a-Si$_{3}$N$_{4}$ with an areal density of 4.3 per nm² for NH$_{2}$ and 4.3 per nm² for NH, reaction [C2H2N3]* + Ru(tmm)(CO)3 → [C2H2N3]Ru(tmm)(CO)2* + CO (Ru(tmm)(CO)3 = tricarbonyl(trimethylenemethane)ruthenium) at a full inhibitor layer of 1,2,4-triazole (bound by triazole + NH2* → C2H2N3* + NH3; 3.4 per nm²), less one molecule per cell,, slab cell with a surface area of 1.16 nm² by HSE06-D3(BJ)//r2SCAN+rVV10 (remark: not checked against measurements; its edge-sharing tetrahedra may be unusually reactive; one patch of a glass that a learned potential made; the separated products may be too high; the slab has a lower form) → energy of the separated products relative to the separated reactants 0.37 eV
Zn substituting for one Si atom in the top layer of the Ni/Si-terminated NiSi(111) surface, axes chosen so that b < a < c by r2SCAN+rVV10 on rescaled rev-vdW-DF2 geometries (remark: the same calculation in rev-vdW-DF2 missed its lab check on pure metals) → E$_{f}$(Zn_Si) with respect to solid Zn and Si 0.22 eV, segregation energy E$_{seg}$ with respect to the same type of site at a depth of 4.9 Å (negative if this site is favoured) -0.43 eV
α-cristobalite SiO$_{2}$(101) surface with 4.9 single silanol groups per nm², C atom (in C2H6GaO3; bonded to 3 H and Ga) of the adsorbed product of the step O-GaMe2* + O3 → O-GaMe(CH2-OOOH)* (earlier: GaMe3 binds at O-H and loses Me as CH4), surface coverage 0.61 nm⁻² by r2SCAN ΔSCF on r2SCAN+rVV10 geometries (remark: not checked against measurements; the product may have lower forms) → C 1s binding energy shift with respect to C bound to 3 H and one Ga in gaseous trimethylgallium -0.14 eV, initial-state part of the C 1s shift (relative to C bonded to 3 H and Ga in gaseous GaMe3) 0.56 eV, final-state (screening) part of the C 1s shift (relative to C bonded to 3 H and Ga in gaseous GaMe3) -0.70 eV
gas-phase EI fragmentation pathway CuCl(PF$_{3}$) + e⁻ → Cu(PF$_{3}$) + Cl⁺ + 2e⁻ by B2GP-PLYP-D3(BJ)//ωB97X-D3(BJ) (remark: not checked against measurements) → 0 K thermochemical threshold energy 17.92 eV
reaction Ti(CH3CH(CH3)O)3(NH3)* → Ti(CH3CH(CH3)O)3(NH2)* + H* on N/Ti-terminated TiN(100) by RPBE//rev-vdW-DF2 (remark: this method puts whole depositions too far uphill) → ΔE$_{r}$ (each adsorbed species calculated separately) -0.67 eV
bare monoclinic HfO2(-111), one impact of a neutral 50 eV Ar atom, incident along the normal, aimed at a point 0.1 Å from the highest Hf atom, on a line that passes 1.69 Å from O at the top and 0.10 Å from Hf 0.9 Å below the top, slab at 0 K by r2SCAN molecular dynamics (remark: the pseudopotentials make the closest collision's repulsion too high; one trajectory, not a mean) → kinetic energy of the remaining atoms at the end of the simulation (508 fs) 9.45 eV, increase in potential energy at the end of the 508 fs run 8.25 eV, energy transferred to the surrounding solid, modelled by damping, over the full 508 fs trajectory 11.41 eV
aqueous cleavage of the Si-N bond of Si(NH2)3-NHSiH3 (a cluster model of silicon nitride) by H2O2 (keeping its O-O bond), 3 additional explicit water molecules, 1 M etchant, associative mechanism by LC-ωPBE-D3(BJ)/SMD//B3LYP-D4 (remark: this method missed its lab check) → complexation free energy at 25 °C (reactant complex minus separated reactants) 15.3 kJ/mol, free energy of the Si–O bond-forming transition state TS1 relative to the isolated reactants at 25 °C 53.6 kJ/mol, Gibbs free energy at 25 °C of adduct intermediate Int1 referenced to the infinitely separated reactants -9.2 kJ/mol, free energy of the hydrogen-transfer transition state TS2 with respect to the isolated reactants at 25 °C 37.9 kJ/mol, Gibbs free energy of the second intermediate (adduct) relative to the separated reactants at 25 °C 28.0 kJ/mol, ΔG(TS3, Si–N cleavage) vs. separated reactants at 25 °C 41.2 kJ/mol
amorphous In-Zn-O with In:Zn = 1:5, O atom (bonded to 4 Zn; 3.02 Å from the defect) at interstitial H (charge -1; as a hydroxyl; nearest metals Zn at 2.3 Å, Zn at 2.3 Å, Zn at 2.6 Å, Zn at 2.7 Å and Zn at 2.9 Å) by LAK on r2SCAN geometries (remark: such values missed their lab check; a learned potential made the glass; it may ionize in a larger cell; metals trap two of the electrons, and in HSE06 such forms are almost never as stable as charge +1) → nuclear quadrupole coupling constant C_Q of ¹⁷O 1.51 MHz
monoclinic Hf$_{4}$CuSi$_{4}$ (No. 12), r2SCAN-optimized geometry with lattice parameters b < c < a by PBEsol + Boltzmann transport with a constant mean free path (remark: not checked against measurements) → transverse orbital magnetoresistance Δρ/ρ at Bλ = 100 T nm (averaged over three axes) 1.6 %, transverse orbital magnetoresistance Δρ/ρ at Bλ = 1000 T nm (averaged over three axes) 46 %, orbital contribution to the longitudinal magnetoresistance at Bλ = 100 T nm, averaged over x, y and z 0.98 %, orbital contribution to the longitudinal magnetoresistance at Bλ = 1000 T nm, averaged over x, y and z 26 %
H-terminated Si(110) (apart from the reaction site), band of the Si-H stretch of SiH bonded to three Si (2 modes per cell) at the reacting site before the step SiH2Cl2(g) → SiH2Cl* + Cl* (at two bonded surface atoms (bare Ge and bare Ge)), A$_{cell}$ = 1.3 nm² by rev-vdW-DF2 → d$_{avg}$ of the bonds involved in the stretching mode 1.509 Å
gas-phase reaction WCl5(NMe3) → WCl5 + NMe3 by ωB97M(2)//PBE0-D3(BJ) (remark: this method missed its lab check; spin-orbit coupling is treated only roughly) → bond dissociation enthalpy at 298 K 110.2 kJ/mol
single gas-phase pair of neutral O and Cu atoms, energetically lowest electronic state obtained by scalar-relativistic r2SCAN → HOMO energy at 0.4 Å -6.42 eV, HOMO energy at 0.45 Å -6.45 eV, HOMO energy at 0.5 Å -6.53 eV, HOMO energy at 0.6 Å -6.34 eV, HOMO energy at 0.7 Å -5.91 eV, HOMO energy at 0.8 Å -5.75 eV